Simulation summary

According to r2SCAN meta-GGA, KSnF3 (R-3) has an enthalpy of formation of -2.7 eV per atom.

At the r2SCAN+D3(BJ) level, AgSeO3 (P-1) shows an enthalpy of formation of -0.5 eV per atom.

At the BEEF-vdW level, ordered Ta2Ge0.5Si0.5 (P4/mcc) (remark: doubtful: it includes the strain energy of another functional's geometry) shows an enthalpy of formation of -0.4 eV per atom.

According to r2SCAN+rVV10, LaY5Sb6 (C2/m) (remark: doubtful: it includes the strain energy of another functional's geometry) has an enthalpy of formation of -1.4 eV per atom.